step Ru(acac)2(CO)$_2$* → Ru(CH$_3$C(O)CHC(CH$_2$)O)(acac)(CO)$_2$* + H* on the (0001) face of ruthenium precovered by 15.7 Zn atoms per nm², 1.59 nm² cell, acac: acetylacetonate by RPBE//rev-vdW-DF2 -> energy of the transition state relative to the gas-phase reactant 3.18 eV